With MACE-MPA-0 (machine-learned potential), we obtain for Cd<sub>6</sub>BeTe<sub>7</sub> (R3m, rhombohedral) (remark: without LO-TO splitting) a top zone-centre optical mode of 448 cm-1.
With MACE-MPA-0 (machine-learned potential), we obtain for MgSc<sub>2</sub>SiO<sub>6</sub> (R-3, rhombohedral) (remark: without LO-TO splitting) a top zone-centre optical mode of 707 cm-1.
Calculations on Sr2LiAuIn4 (Amm2) with MACE-MPA-0 (machine-learned potential) (remark: without LO-TO splitting) yield a top zone-centre optical mode of 295 cm-1.
Calculations on NaSr<sub>3</sub>Pd (I4mm, tetragonal) with DFT-HSE06 (remark: without LO-TO splitting) yield a top zone-centre optical mode of 138 cm-1.
With CHGNet 0.3.0+D3(BJ) (machine-learned potential), we obtain for C<sub>14</sub>H<sub>4</sub>S<sub>12</sub> (P-1, triclinic) (at 2 GPa) (remark: without LO-TO splitting) a top zone-centre optical mode of 3229 cm-1.
Calculations on Si5Ge3Sn2 (Cm) with GFN1-xTB (tight binding) (remark: without LO-TO splitting) yield a top zone-centre optical mode of 447 cm-1.
Calculations on Sn<sub>2</sub>Cr<sub>3</sub>Te<sub>8</sub> (C2/m, monoclinic) with MACE-MPA-0 (machine-learned potential) (remark: without LO-TO splitting) yield a top zone-centre optical mode of 201 cm-1.
With SevenNet-0 (machine-learned potential), we obtain for FeMoB<sub>2</sub> (Amm2, orthorhombic) (remark: without LO-TO splitting) a top zone-centre optical mode of 577 cm-1.
Calculations on V<sub>3</sub>Si<sub>5</sub>C<sub>8</sub> (P3m1, trigonal) with MACE-MPA-0 (machine-learned potential) (remark: without LO-TO splitting) yield a top zone-centre optical mode of 732 cm-1.
Calculations on C<sub>16</sub>H<sub>22</sub>O<sub>8</sub> (P-1, triclinic) (at 3 GPa) with PET-OMat-S+D3(BJ) (machine-learned potential) (remark: without LO-TO splitting) yield a top zone-centre optical mode of 3109 cm-1.
Calculations on Al5InNP3As2 (Pm) with SOGGA11 (remark: without LO-TO splitting) yield a top zone-centre optical mode of 538 cm-1.
With MACE-MPA-0 (machine-learned potential), we obtain for CuZn<sub>5</sub> (Cmmm, orthorhombic) (remark: without LO-TO splitting) a top zone-centre optical mode of 156 cm-1.